Computed values

1. VCu2 (Cmcm): MACE-MPA-0 (machine-learned potential) arithmetic mean of the Voigt and Reuss shear moduli 49.81 GPa, E_Hill 133.6 GPa, highest Γ-point phonon frequency of the simulation cell 225.1 cm⁻¹, ν (Hill average) 0.341, longitudinal sound velocity vl (polycrystalline) 5.113 km s⁻¹, polycrystalline transverse sound velocity 2.514 km s⁻¹
2. Pt2Zn4GaSi (P-62m): PET-MAD-S 1.6 (machine-learned potential) arithmetic mean of the Voigt and Reuss shear moduli 46.52 GPa, E_Hill 124.0 GPa, highest Γ-point phonon frequency of the simulation cell 375.3 cm⁻¹, relative energy vs. P6̄m2 ordering -12.53 meV atom⁻¹, ν (Hill average) 0.333, longitudinal sound velocity vl (polycrystalline) 4.277 km s⁻¹
3. Zn2Pb5S5Se2 (Cm): SevenNet-l3i5 (machine-learned potential) arithmetic mean of the Voigt and Reuss shear moduli 12.30 GPa, E_Hill 32.17 GPa, ν (Hill average) 0.308, longitudinal sound velocity vl (polycrystalline) 2.639 km s⁻¹, polycrystalline transverse sound velocity 1.391 km s⁻¹, θD from elastic constants 153.0 K
4. trigonal Ca1 Hf9 Mg2 O3 (P3̄m1): MACE-MPA-0 (machine-learned potential) arithmetic mean of the Voigt and Reuss shear moduli 58.87 GPa, E_Hill 150.7 GPa, single-crystal elastic constant C11 198.4 GPa, single-crystal elastic constant C12 76.59 GPa, single-crystal elastic constant C13 67.67 GPa, single-crystal elastic constant C33 207.3 GPa